Computed values

According to r²SCAN on r²SCAN+rVV10 geometries, a C atom (bonded to 3 H and O; one of 4 alike) of intact adsorbed Hf(OMe)4 on am-SiO2 with a surface OH concentration of 4.1 per nm² (adsorbed at a surface density of 0.69 × 10¹⁴ per cm²) (remark: one small patch, and a learned potential made the glass; the surface is metastable, as it has a lower form) has an atoms-in-molecules (AIM) charge on C in the ground state of 0.46 e, a q_Bader(C) with the core hole (hole charge included) of -0.55 e, a Bader electrons gained by the adsorbate upon core-hole creation (overestimates the charge transfer) of 0.07 and a CLS_max − CLS_min for C 1s over like atoms (initial state) of 0.55 eV.